Computed values

[DFT-r2SCAN] Co at the Σ27 (115)[1-10] symmetric tilt grain boundary in fcc Cu, one solute atom per 1.00 nm² (remark: not checked against measurements): free surface segregation energy E_seg (bulk Cu substitutional reference, most stable site on either fracture surface, exothermic negative) = 0.00 eV